Within harmonic transition-state theory on RPBE//rev-vdW-DF2, PFO* dissociation to PO* + F* at the (110) surface of molybdenum is found to have a lg(k_fwd/s⁻¹) at 200 °C of 5.3, a lg(k_fwd/s⁻¹) at 300 °C of 6.7, a lg(k_fwd/s⁻¹) at 400 °C of 7.6 and a log10(k_rev/s⁻¹) at 300 °C, per site at unit coverages of 1.5.
polar orthorhombic (Pca21) HfO2 with Sr on 3.12% of the cation sites and compensating vacancies on 1.56% of the O sites ((111) film at -1% biaxial strain, one quasi-random Hf31SrO63 cell, uniform polarization reversal through the tetragonal structure) was studied in PBEsol (remark: the same calculation in r2SCAN+rVV10 missed its lab check; the tetragonal structure is distorted; real films switch at far lower fields), where its homogeneous-switching coercive field from the path's steepest slope, forward equals 19.5 MV/cm and its intrinsic coercive field from max. dE/dP along the path, backward switching equals 12.8 MV/cm.
the dissociation of RuO₂H into Ru(O)H and O in the gas phase was studied in B2GP-PLYP-D3(BJ)//ωB97X-D3(BJ) (remark: not checked against measurements), where its bond dissociation energy at 0 K equals 5.53 eV.
Within DD-RSH-CAM, a Cd dopant on a Zn site (CdZn) in ZnInGaO₄ (R3m) (remark: this charge state isn't settled) is found to have a minimum Cd–O interatomic distance in charge state +1 of 2.10 Å, a displacement of Cd from the lattice site in charge state +1 of 0.16 Å, a minimum Cd–O interatomic distance in charge state 0 of 2.11 Å and a displacement of Cd from the lattice site in charge state 0 of 0.02 Å.
The reaction C2H4(g) → C2H4* (addition to dangling bonds; one C atom bonds to each site) at the two atoms of one dimer (bare Ge and bare Ge) on otherwise H-covered Si(001)-2×1 (2.36 nm² cell) was studied in r2SCAN+rVV10, where its TS bond distance C-Ge, shorter of the two bonds formed in the reaction equals 2.18 Å, its TS bond distance C-Ge, longer of the two bonds formed in the reaction equals 2.87 Å and its lower bound on the TS imaginary frequency equals 169 1/cm.
Within ωB97X-D3(BJ), gaseous SeEtF⁺ (doublet, cation of: ethylfluoroselenium) is found to have a zero-point energy correction of 1.853 eV.
nitrogen incorporated in place of oxygen in an amorphous oxide of In, Ga and Zn in the atomic ratio 3:2:1 (threefold O site in the pristine host with Zn at 2.01 Å and In at 2.04 and 2.10 Å, E_F = E_C, ½N₂ and ½O₂ as references) was studied in HSE06 (relaxed in HSE06) (remark: a learned potential made the glass; not checked against measurements, and a related check on crystals missed; one site in one model), where its formation energy in charge state +1 equals 5.18 eV, its formation energy in charge state 0 equals 4.56 eV and its formation energy in charge state -1 equals 3.56 eV.
gaseous YCl2(OMe) (name: dichloro(methoxo)yttrium) was studied in PBE0-D3(BJ)//ωB97X-D3(BJ) (remark: not checked against measurements), where its vertical IP equals 10.13 eV, its adiabatic IE equals 9.58 eV, its EA_v equals 1.00 eV, its adiabatic electron affinity (AEA) equals 1.12 eV and its first VDE of the corresponding monoanion equals 1.32 eV.
the gas-phase reaction Al(CH2CHCH2)(N(CH3)2)2 → Al(N(CH3)2)2 + CH2CHCH2 was studied in r2SCAN-D4//PBE0-D3(BJ) (remark: not checked against measurements), where its heat of reaction, ΔH, at 298 K equals 249.4 kJ/mol.
the dissociation of gaseous C₃H₆ into C₂H₃ and CH₃ (parent molecule: propene) was studied in B2GP-PLYP-D3(BJ)//ωB97X-D3(BJ) (remark: not checked against measurements), where its bond dissociation energy at 0 K equals 4.24 eV.
the gas-phase dissociation SiMe2(nBu) → SiMe(nBu) + CH3 was studied in r2SCAN-D4//ωB97X-D3(BJ) (remark: not checked against measurements), where its bond dissociation energy at 0 K equals 2.81 eV.
Li_Ta substitutional defect in amorphous Ru₅₀Ta₅₀ (averaged over sites) was studied in RPBE on r2SCAN geometries (remark: not checked against measurements; a learned potential made the glass; only 2 sites gave a value), where its substitution energy relative to bulk Li and bulk Ta equals 1.02 eV.
Fe on B's site in BN (F-43m) (charge +1, no free-carrier scattering, 1e20 defects/cm³) was studied in r2SCAN + T-matrix and Boltzmann transport (remark: this method missed its lab check on dopants that give free carriers; the defect's scattering is probably a little low), where its κ_lat(200 K) equals 579 W m⁻¹ K⁻¹, its κ_lat(400 K) equals 320 W m⁻¹ K⁻¹ and its κ_lat(600 K) equals 266 W m⁻¹ K⁻¹.
a free pair of neutral rhenium and mercury atoms (lowest-lying state found, measured from the free-atom dissociation limit) was studied in scalar-relativistic Hartree-Fock (remark: not checked against measurements; lacks spin-orbit coupling, which matters here), where its interaction energy at a separation of 1.2 Å equals 139.4 eV, its interaction energy at a separation of 1.3 Å equals 93.17 eV, its interaction energy at a separation of 1.4 Å equals 63.97 eV, its interaction energy at a separation of 1.5 Å equals 44.73 eV, its interaction energy at a separation of 1.6 Å equals 31.44 eV and its interaction energy at a separation of 1.8 Å equals 15.15 eV.
Within scalar-relativistic ωB97M-V, an isolated pair of neutral Cu and Rb atoms (lowest electronic state found, classical scattering by the repulsive part of the potential, by centre-of-mass energy) (remark: not checked against measurements) is found to have a momentum-transport cross section for collisions at 100 eV of 3.83 Å², a momentum-transport cross section for collisions at 300 eV of 2.40 Å², a momentum-transport cross section for collisions at 1000 eV of 1.36 Å² and a momentum-transport cross section for collisions at 3000 eV of 0.706 Å².
Within PBEsol on r2SCAN geometries, Sc substituting for Al at the (110) antiphase boundary in AlAs (F4̄3m) (with an in-plane translation away from the ideal structure, q = 0) (remark: not checked against measurements; the reference site may not be converged) is found to have a segregation energy at the site closest to the fault plane (negative = bound) of 0.682 eV and an E_seg at the most stable site near the fault, negative for binding of -0.125 eV.
Within transition-state theory on HSE06-D3(BJ)//r2SCAN+rVV10, the reaction O-H* + Ru(acac)2(CO)2 → O-Ru(acac)(CO)2* + Hacac (Ru(acac)2(CO)2 = bis(acetylacetonato)dicarbonylruthenium) at a full inhibitor layer of bis(dimethylamino)dimethylsilane (bound by SiMe2(NMe2)2 + H* → SiC4H12N* + C2H7N; 2.1 per nm²), less one molecule per cell, on amorphous SiO2 with 4.1 OH per nm² (1.45 nm² cell, gas at 10 Pa) (remark: not checked against measurements; one patch of a glass that a learned potential made; the reference layer relaxed to a lower form; the slab has a lower form; with estimated vibrations) is found to have a lg(r_net / s⁻¹) per site, competing pathways excluded, T = 150 °C of -10.6, a lg(r_net / s⁻¹) per site, competing pathways excluded, T = 250 °C of -9.2 and a lg(r_net / s⁻¹) per site, competing pathways excluded, T = 350 °C of -8.2.
tetragonal (P42/nmc) Hf0.5Zr0.5O2 with Gd on 12.5% of the cation sites and compensating vacancies on 3.12% of the O sites (clamped to the polar phase's (111) plane at 0% biaxial strain, in its own lowest orientation, one quasi-random Hf14Zr14Gd4O62 cell) was studied in r2SCAN+rVV10 (remark: the tetragonal cell is distorted, and is tetragonal only on average; nearer to cubic than to tetragonal), where its density equals 8.224 g/cc and its effective polar phonon frequency equals 248 1/cm.
the aqueous cleavage of the Si-Si bond of Si(AsH2)(SiH3)(OH)-SiH3 (a cluster model of silicon with arsenic) by HF (associative alternative to the lowest reaction path identified, at 1 M etchant with 3 more explicit waters) was studied in ωB97M-V/C-PCM//B3LYP-D4 (remark: this method missed its lab check), where its largest free energy barrier at 25 °C measured from the reactants or any preceding minimum equals 110.1 kJ/mol.
Within ωB97X-D3(BJ), gaseous GaMe2Cl⁺ (doublet, cation of: chlorodimethylgallium) is found to have a zero-point energy correction of 1.946 eV.
An In atom (bonded to 5 O; 3.42 Å from the defect) at an O vacancy (charge +2; the missing O was bonded to 3 In and 1 Ga; nearest metals Ga at 1.9 Å, In at 2.3 Å, In at 2.5 Å, In at 2.5 Å and In at 3.4 Å) in a-InGaO (In:Ga = 3:1) was studied in HSE06 on r2SCAN geometries (remark: such values missed their lab check, which had only other elements; a learned potential made the glass; includes a lasting rearrangement of the glass), where its ¹¹⁵In quadrupole coupling C_Q (eQV_zz/h) equals -202 MHz.
Within transition-state theory on ωB97M-V//r2SCAN+rVV10, Mo(CO)6 adsorbed on a full inhibitor layer of benzotriazole (bound by benzotriazole + OH* → C6H4N3* + H2O; 3.6 per nm²), less one molecule per cell, on amorphous Al₂O₃ surface bearing 7.2 OH groups per nm² (supercell area 1.11 nm², p_gas = 10 Pa) (remark: not checked against measurements; one patch of a glass that a learned potential made; the slab has a lower form; with estimated vibrations) is found to have a common logarithm of the fraction of sites occupied by the intact molecule at equilibrium at 250 °C, disregarding reactions of -5.9.
ZrO₂ in the tetragonal P42/nmc structure with Al replacing 6.25% of the cations, charge-balanced by vacancies on 1.56% of the O sites (epitaxial constraint: polar phase (001), biaxial strain -2%, orientation of lowest energy for this phase, 1 SQS, Zr₃₀Al₂O₆₃) was studied in LDA (remark: the same calculation in r2SCAN+rVV10 missed its lab check), where its energy relative to the polar orthorhombic Pca2_1 film equals -25.7 meV per formula unit.
Within PBE0-D3(BJ)//ωB97X-D3(BJ) (ωB97X-V for some structures), the gas-phase oxidative addition Ru(PhEt) + CH3CH2I → Ru(C2H5)(PhEt)I (PhEt: ethylbenzene) (remark: the same calculation in ωB97M-V missed its lab check on transition metals' reaction enthalpies) is found to have a reaction enthalpy ΔH_r (298 K) of -303.4 kJ/mol.
The reaction Zr-O + NH3 → Zr-NH2 + H-O of one molecule with one Zr-O bond in a-ZrO₂ (product state at one 2.02 Å bond chosen for a low-energy transition state, attacked Zr bonded to 6 O, leaving O bonded to 3 Zr at 130° and 132° to that bond) was studied in r2SCAN+rVV10 (remark: a learned potential made the glass; other bonds change too; the attacked bond doesn't fully break), where its distance between the attacked Zr and the leaving O equals 2.31 Å, its distance between the attacked Zr and the N of the molecule equals 2.31 Å, its distance between the attacking molecule's nitrogen and the transferring hydrogen equals 1.98 Å and its interatomic distance between the departing O and the migrating H equals 0.98 Å.
The reaction O-[C4H12NSi]* + Hf(NEtMe)4 → O-Hf(NEtMe)3* + [C4H12NSi]NEtMe (Hf(NEtMe)4 = tetrakis(ethylmethylamido)hafnium) at a full inhibitor layer of bis(dimethylamino)dimethylsilane (bound by SiMe2(NMe2)2 + H* → SiC4H12N* + C2H7N; 1.7 per nm²) on amorphous HfO₂ surface bearing 6.7 OH groups per nm² (in-plane cell area 1.19 nm²) was studied in r2SCAN+rVV10 (remark: not checked against measurements; a higher saddle may lie on the way; from a constrained structure, not a true saddle; one patch of a glass that a learned potential made; other bonds change too; the true top may be higher), where its apparent barrier (transition state vs. separated reactants) equals 0.89 eV and its E_a from the adsorbed state equals 1.92 eV.
monoclinic (P21/c) ZrO2 with B on 12.5% of the cation sites and compensating vacancies on 3.12% of the O sites (stress-free, one quasi-random Zr28B4O62 cell) was studied in HSE06 (remark: not checked against measurements), where its direction-averaged optical permittivity equals 4.21.
SiH₂SiH₂* on Ni/Si-terminated NiSi(111) was studied in RPBE//rev-vdW-DF2 (remark: the same calculation in rev-vdW-DF2 missed its lab check), where its E_form using SiH₄ gas and H₂ gas as references equals -0.63 eV.
the aqueous conversion of [Ti(C2H4NO2)(OH)3(H2O)] (distorted octahedral, singlet, ligand bound by 1 O on N and 1 carbonyl O, protonated at amide N) to [Ti(C2H4NO2)(OH)3] (trigonal bipyramidal, singlet, ligand bound by 1 O on N and 1 carbonyl O, protonated at amide N) (balanced by liquid water; ligand, in any protonation state: acetohydroxamate) was studied in r2SCAN-D4/SMD//B3LYP-D4 with no outer waters (remark: not checked against measurements), where its Gibbs energy change under standard-state conditions at 25 °C equals -0.8 kJ/mol.
Within scalar-relativistic CCSD(T), an isolated pair of neutral Ni and Cs atoms (lowest electronic state found, head-on collision, by centre-of-mass energy) (remark: not checked against measurements; less sure, as one determinant describes the pair poorly) is found to have a r_min at 1 eV of 2.000 Å and a r_min at 3000 eV of 0.4553 Å.
Within PBE0-D3(BJ), gaseous [MnCl2]2 (remark: a ground state's spin is unsure) is found to have a total dipole moment of 0.02 D, an E_HOMO of -8.27 eV, a theoretical HOMO-LUMO separation of 5.69 eV, an E_ZPE of 13.9 kJ/mol, a S°_298 of 420 J/(mol K) and a harmonic vibrational frequency of the most intense IR band of 420 1/cm.
Within optB88-vdW//rev-vdW-DF2, CH₃N adsorbed on the Si-terminated NbSi₂(101̄2) surface (remark: the same calculation in rev-vdW-DF2 missed its lab check) is found to have a ΔE_form with CH₄, NH₃ and H₂ gases as the energy reference of -0.24 eV.